- Zn<sub>3</sub>S<sub>2</sub>Se in Cm, no. 8, neutral V<sub>Zn</sub> (site 1 of 6), 36-atom cell: DFT (PBEsol) mean radial displacement of the defect's first coordination shell (positive outward) -0.083 angstrom, maximum host-atom displacement 0.212 angstrom
- InGaSe<sub>2</sub>, 2D sheet: DFT (PBE) (remark: doubtful) ionization potential (IP) 5.98 eV
- gold, neutral V<sub>Au</sub>, 27-atom cell, from the pure elements: DFT (PBEsol) (remark: doubtful) defect formation energy 0.62 eV; vs lab value: Au (Fm-3m): vacancy formation energy = 0.98 eV (extrapolated to zero specimen radius, quenching)
- Al6As3Sb2P in Cm: DFT (PBE) m<sub>h</sub>* (harmonic average over directions) 0.241 m_0
- Hf3SiO8 in Immm: SevenNet-l3i5 (machine-learned potential) heat of formation -3.21 eV per atom
- titanium nitride, (110) surface, 8.9 Å film: DFT (PBEsol) specific surface energy 2.93 J m-2
- manganese phosphorus triselenide in C2/m, no. 12: PET-OMat-S (machine-learned potential) (remark: doubtful: it includes the strain energy of another functional's geometry) heat of formation -0.26 eV per atom
- Cd3Hg2S5 in R3m, Bi substituting for S (site 1 of 5), 5% Bi: r2SCAN+rVV10 (remark: doubtful: the moment doesn't fit the electron count, so bands are partly filled on this k-mesh) calculated occupied-unoccupied gap 0.000 eV
- InGaSSe in R3m, sheet, 3 layers: PBE+D3(BJ) cleavage energy E<sub>cl</sub> 0.33 J m-2
- SbBN<sub>2</sub> in P-3m1, no. 164, C<sub>N</sub> (next to 3 B), 1 in 16: PW91 total spin moment per cell 1 μ_B, maximum local spin moment 0.492 μ_B
- FeCo<sub>2</sub>Si<sub>6</sub> in P-3m1, no. 164, (10-10) surface, 6.5 Å film: DFT (PBE) (remark: doubtful) work function Φ 4.54 eV
- TaVO<sub>5</sub> in P2<sub>1</sub>/m, no. 11, (010) surface, 5.6 Å film: HSEsol calculated direct gap E<sub>g</sub>,dir 3.736 eV